First-principles data

Task: estimate the PET-MAD-S 1.6 (machine-learned potential) result for LuWN3 (Pm).
Answer: shear modulus (VRH average) 55.13 GPa, isotropic Young's modulus in the Voigt–Reuss–Hill (VRH) scheme 144.2 GPa, Hill-averaged Poisson ratio 0.308, longitudinal sound velocity v_l (polycrystalline) 4.668 km s⁻¹, polycrystalline transverse sound velocity 2.460 km s⁻¹ and Debye temperature from elastic wave velocities 334.9 K

Q: What does MACE-MPA-0 (machine-learned potential) give for Cu2CdSnSe2S2 (Fmm2)?
A: The shear modulus (VRH average) is 18.90 GPa, the isotropic Young's modulus in the Voigt–Reuss–Hill (VRH) scheme is 50.86 GPa, the highest Γ-point phonon frequency of the simulation cell is 290.5 1/cm, the enthalpy of mixing ΔH_mix from the I-42m end members Cu2CdSnSe4 and Cu2CdSnS4 is 1.777 meV/atom, the Hill-averaged Poisson ratio is 0.346 and the longitudinal sound velocity v_l (polycrystalline) is 3.950 km s⁻¹.

Task: estimate the HSE06+D3(BJ) result for Li2TeSeO6F2 (Cm).
Answer: shear modulus (VRH average) 11.61 GPa, isotropic Young's modulus in the Voigt–Reuss–Hill (VRH) scheme 28.81 GPa, highest Γ-point phonon frequency of the simulation cell 1029 1/cm, enthalpy of mixing ΔH_mix from the C2/m end members LiSeO3F and LiTeO3F 4.008 meV/atom and Hill-averaged Poisson ratio 0.241

Q: What does SevenNet-l3i5 (machine-learned potential) give for HfZr2VN4 (Pmmm)?
A: The shear modulus (VRH average) is 104.7 GPa, the isotropic Young's modulus in the Voigt–Reuss–Hill (VRH) scheme is 274.2 GPa, the Hill-averaged Poisson ratio is 0.310, the longitudinal sound velocity v_l (polycrystalline) is 6.688 km s⁻¹, the polycrystalline transverse sound velocity is 3.509 km s⁻¹ and the Debye temperature from elastic wave velocities is 518.7 K.

Task: estimate the MACE-MPA-0 (machine-learned potential) result for HfNb3C2N2 (P3m1).
Answer: shear modulus (VRH average) 113.3 GPa, isotropic Young's modulus in the Voigt–Reuss–Hill (VRH) scheme 295.5 GPa, elastic modulus C11 396.8 GPa, elastic modulus C12 153.0 GPa, elastic modulus C13 175.1 GPa and elastic modulus C33 472.4 GPa

Task: estimate the SevenNet-0 (machine-learned potential) result for In2Ti2O7 (C2/m).
Answer: shear modulus (VRH average) 37.23 GPa, isotropic Young's modulus in the Voigt–Reuss–Hill (VRH) scheme 101.3 GPa, Hill-averaged Poisson ratio 0.361, longitudinal sound velocity v_l (polycrystalline) 6.056 km s⁻¹, polycrystalline transverse sound velocity 2.828 km s⁻¹ and Debye temperature from elastic wave velocities 391.6 K

Q: What does rVV10 give for W2Se2STe (Cm)?
A: The shear modulus (VRH average) is 32.38 GPa, the isotropic Young's modulus in the Voigt–Reuss–Hill (VRH) scheme is 79.59 GPa, the highest Γ-point phonon frequency of the simulation cell is 379.4 1/cm, the enthalpy of mixing ΔH_mix from the Imm2 end members W2S3Te and W2Se3Te is 7.407 meV/atom and the Hill-averaged Poisson ratio is 0.229.

Task: estimate the MACE-MPA-0 (machine-learned potential) result for NaMg2GaO4 (I-42m).
Answer: shear modulus (VRH average) 36.19 GPa, isotropic Young's modulus in the Voigt–Reuss–Hill (VRH) scheme 96.00 GPa, elastic modulus C11 142.7 GPa, elastic modulus C12 69.81 GPa, elastic modulus C13 83.88 GPa and elastic modulus C33 91.76 GPa

Q: What does optPBE-vdW give for CdZn3Se3Te (P3m1)?
A: The shear modulus (VRH average) is 18.53 GPa, the isotropic Young's modulus in the Voigt–Reuss–Hill (VRH) scheme is 49.09 GPa, the elastic modulus C11 is 70.09 GPa, the elastic modulus C12 is 35.55 GPa, the elastic modulus C13 is 28.80 GPa and the elastic modulus C33 is 95.52 GPa.

Task: estimate the DFT-PBEsol result for MnHfF6 (P-1).
Answer: shear modulus (VRH average) 23.92 GPa, isotropic Young's modulus in the Voigt–Reuss–Hill (VRH) scheme 58.37 GPa, highest Γ-point phonon frequency of the simulation cell 640.8 1/cm, maximum local spin moment 4.369 μ_B, Hill-averaged Poisson ratio 0.220 and longitudinal sound velocity v_l (polycrystalline) 3.984 km s⁻¹

Q: What does DFT-PBEsol give for SrAlGaPo4 (I222)?
A: The shear modulus (VRH average) is 15.35 GPa, the isotropic Young's modulus in the Voigt–Reuss–Hill (VRH) scheme is 38.60 GPa, the Hill-averaged Poisson ratio is 0.257, the longitudinal sound velocity v_l (polycrystalline) is 2.576 km s⁻¹, the polycrystalline transverse sound velocity is 1.472 km s⁻¹ and the Debye temperature from elastic wave velocities is 150.1 K.

Task: estimate the PET-OMat-S (machine-learned potential) result for Y4Rh3Pd (P4/mmm).
Answer: shear modulus (VRH average) 35.79 GPa, isotropic Young's modulus in the Voigt–Reuss–Hill (VRH) scheme 95.98 GPa, elastic modulus C11 147.7 GPa, elastic modulus C12 77.84 GPa, elastic modulus C13 75.72 GPa and elastic modulus C33 150.5 GPa

Q: What does DFT-PBEsol give for CaCN2 (C2/m)?
A: The shear modulus (VRH average) is 19.26 GPa, the isotropic Young's modulus in the Voigt–Reuss–Hill (VRH) scheme is 53.20 GPa, the Hill-averaged Poisson ratio is 0.381, the longitudinal sound velocity v_l (polycrystalline) is 6.569 km s⁻¹, the polycrystalline transverse sound velocity is 2.878 km s⁻¹ and the Debye temperature from elastic wave velocities is 398.6 K.

Q: What does MACE-MPA-0 (machine-learned potential) give for Ti4N2PSe (P-6m2)?
A: The shear modulus (VRH average) is 112.7 GPa, the isotropic Young's modulus in the Voigt–Reuss–Hill (VRH) scheme is 283.5 GPa, the elastic modulus C11 is 330.0 GPa, the elastic modulus C12 is 117.8 GPa, the elastic modulus C13 is 140.1 GPa and the elastic modulus C33 is 302.5 GPa.

Task: estimate the DFT-PBEsol result for vanadium pentoxide (C2/m).
Answer: shear modulus (VRH average) 30.25 GPa, isotropic Young's modulus in the Voigt–Reuss–Hill (VRH) scheme 77.89 GPa, Hill-averaged Poisson ratio 0.287, longitudinal sound velocity v_l (polycrystalline) 5.753 km s⁻¹ and polycrystalline transverse sound velocity 3.142 km s⁻¹

Q: What does PET-OMAD-S (machine-learned potential) give for Cd2HgZnTe4 (P-4m2)?
A: The shear modulus (VRH average) is 15.09 GPa, the isotropic Young's modulus in the Voigt–Reuss–Hill (VRH) scheme is 40.44 GPa, the elastic modulus C11 is 65.06 GPa, the elastic modulus C12 is 24.25 GPa, the elastic modulus C13 is 36.47 GPa and the elastic modulus C33 is 54.77 GPa.

Task: estimate the MACE-MPA-0 (machine-learned potential) result for MgLaRhSi2 (I-4m2).
Answer: shear modulus (VRH average) 55.05 GPa, isotropic Young's modulus in the Voigt–Reuss–Hill (VRH) scheme 140.5 GPa, elastic modulus C11 149.4 GPa, elastic modulus C12 73.01 GPa, elastic modulus C13 81.12 GPa and elastic modulus C33 179.2 GPa

Q: What does MACE-MPA-0 (machine-learned potential) give for Sc4RhPd3 (P4/mmm)?
A: The shear modulus (VRH average) is 37.23 GPa, the isotropic Young's modulus in the Voigt–Reuss–Hill (VRH) scheme is 100.2 GPa, the elastic modulus C11 is 150.4 GPa, the elastic modulus C12 is 85.52 GPa, the elastic modulus C13 is 89.20 GPa and the elastic modulus C33 is 141.9 GPa.

Q: What does DFT-PBEsol give for CsBaAs (P4/nmm)?
A: The shear modulus (VRH average) is 7.21 GPa, the isotropic Young's modulus in the Voigt–Reuss–Hill (VRH) scheme is 19.10 GPa, the elastic modulus C11 is 28.23 GPa, the elastic modulus C12 is 18.03 GPa and the elastic modulus C13 is 10.01 GPa.

Task: estimate the PET-OMat-S (machine-learned potential) result for Sn3MgSSe3 (R3m).
Answer: shear modulus (VRH average) 18.19 GPa, isotropic Young's modulus in the Voigt–Reuss–Hill (VRH) scheme 46.66 GPa, elastic modulus C11 62.30 GPa, elastic modulus C12 27.77 GPa, elastic modulus C13 24.29 GPa and elastic modulus C33 47.87 GPa

Task: estimate the PET-OMAD-S+D3(BJ) (machine-learned potential) result for Sr3PBr3 (Pm-3m).
Answer: shear modulus (VRH average) 22.43 GPa, isotropic Young's modulus in the Voigt–Reuss–Hill (VRH) scheme 56.36 GPa, elastic modulus C11 98.65 GPa, elastic modulus C12 8.53 GPa, elastic modulus C44 13.49 GPa and Hill-averaged Poisson ratio 0.257

Task: estimate the SevenNet-0 (machine-learned potential) result for ordered Sr1.5Ca0.5Ga (P4/mmm).
Answer: shear modulus (VRH average) 8.85 GPa, isotropic Young's modulus in the Voigt–Reuss–Hill (VRH) scheme 23.45 GPa, elastic modulus C11 33.51 GPa, elastic modulus C12 17.76 GPa, elastic modulus C13 18.44 GPa and elastic modulus C33 25.87 GPa

Task: estimate the DFT-PBEsol result for Si3GeSn2 (I-4m2).
Answer: shear modulus (VRH average) 42.69 GPa, isotropic Young's modulus in the Voigt–Reuss–Hill (VRH) scheme 105.6 GPa, elastic modulus C11 129.9 GPa, elastic modulus C12 24.00 GPa and elastic modulus C13 46.54 GPa

Task: estimate the MACE-MPA-0 (machine-learned potential) result for Mg4Zn2S3Se3 (P3m1).
Answer: shear modulus (VRH average) 20.63 GPa, isotropic Young's modulus in the Voigt–Reuss–Hill (VRH) scheme 54.78 GPa, elastic modulus C11 82.23 GPa, elastic modulus C12 41.95 GPa, elastic modulus C13 34.69 GPa and elastic modulus C33 90.42 GPa

Q: What does PET-OMat-S+D3(BJ) (machine-learned potential) give for LiTiRuP (F-43m)?
A: The shear modulus (VRH average) is 89.21 GPa, the isotropic Young's modulus in the Voigt–Reuss–Hill (VRH) scheme is 229.3 GPa, the elastic modulus C11 is 244.8 GPa, the elastic modulus C12 is 144.4 GPa, the elastic modulus C44 is 131.1 GPa and the Hill-averaged Poisson ratio is 0.285.

Task: estimate the PET-OMat-S (machine-learned potential) result for CaPdGa2Pb (I4mm).
Answer: shear modulus (VRH average) 15.88 GPa, isotropic Young's modulus in the Voigt–Reuss–Hill (VRH) scheme 43.33 GPa, elastic modulus C11 62.73 GPa, elastic modulus C12 43.63 GPa, elastic modulus C13 47.66 GPa and elastic modulus C33 84.91 GPa

Task: estimate the PET-MAD-S 1.6 (machine-learned potential) result for SrBe2As2 (I4/mmm).
Answer: shear modulus (VRH average) 36.99 GPa, isotropic Young's modulus in the Voigt–Reuss–Hill (VRH) scheme 92.98 GPa, elastic modulus C11 170.5 GPa, elastic modulus C12 8.70 GPa, elastic modulus C13 22.05 GPa and elastic modulus C33 129.0 GPa

Q: What does PET-OMAD-S+D3(BJ) (machine-learned potential) give for ordered Ga0.5Al0.5S (P-6m2)?
A: The shear modulus (VRH average) is 25.37 GPa, the isotropic Young's modulus in the Voigt–Reuss–Hill (VRH) scheme is 63.28 GPa, the elastic modulus C11 is 110.6 GPa, the elastic modulus C12 is 35.01 GPa, the elastic modulus C13 is 13.47 GPa and the elastic modulus C33 is 57.46 GPa.

Task: estimate the SevenNet-l3i5 (machine-learned potential) result for Ba2TlNbO6 (Fm-3m).
Answer: shear modulus (VRH average) 52.56 GPa, isotropic Young's modulus in the Voigt–Reuss–Hill (VRH) scheme 137.2 GPa, elastic modulus C11 189.1 GPa, elastic modulus C12 81.70 GPa, elastic modulus C44 51.83 GPa and Hill-averaged Poisson ratio 0.305

Q: What does PET-OMat-S (machine-learned potential) give for iron palladium (I41/amd)?
A: The shear modulus (VRH average) is 43.00 GPa, the isotropic Young's modulus in the Voigt–Reuss–Hill (VRH) scheme is 117.7 GPa, the elastic modulus C11 is 173.8 GPa, the elastic modulus C12 is 155.9 GPa, the elastic modulus C13 is 120.3 GPa and the elastic modulus C33 is 197.3 GPa.

Task: estimate the PET-OMAD-S (machine-learned potential) result for CaAgSb (P63mc).
Answer: shear modulus (VRH average) 32.16 GPa, isotropic Young's modulus in the Voigt–Reuss–Hill (VRH) scheme 81.00 GPa, elastic modulus C11 109.9 GPa, elastic modulus C12 56.48 GPa, elastic modulus C13 25.86 GPa and elastic modulus C33 83.27 GPa

Task: estimate the PET-MAD-S 1.6 (machine-learned potential) result for RaPbTeO6 (P312).
Answer: shear modulus (VRH average) 37.10 GPa, isotropic Young's modulus in the Voigt–Reuss–Hill (VRH) scheme 95.72 GPa, elastic modulus C11 161.3 GPa, elastic modulus C12 82.15 GPa, elastic modulus C13 44.54 GPa and elastic modulus C33 80.41 GPa